Compound & Space group & Functional & Harmonic enthalpy of formation at 298 K [eV/atom] \\
\hline
Zr$_{5}$Si$_{4}$ & P4$_{1}$2$_{1}$2 & rev-vdW-DF2 & -0.908 \\